Calculated properties

| Formula | Symmetry | Case | Theory | Result | lab value |
|---|---|---|---|---|---|
| SrCr4Se8 | R-3m | spins ferromagnetic | r²SCAN | unit-cell parameter a 7.154 angstrom; c-axis length 22.27 angstrom; ρ 4.679 g/cm^3; average nearest-neighbor distance ⟨d_NN⟩ 2.554 angstrom | - |
| HfN | P63/mmc, No. 194 | -1.5% uniaxial strain along [0001] | r²SCAN | unit-cell parameter a 3.152 angstrom; c-axis length 5.346 angstrom; ρ 13.90 g/cm^3; average nearest-neighbor distance ⟨d_NN⟩ 2.258 angstrom; smallest first-neighbour distance of hafnium 2.258 angstrom; longest Hf bond length in the first coordination shell 2.258 angstrom | unstrained HfN (NaCl type, Fm-3m): density 13.8 g/cm³ (X-ray density) |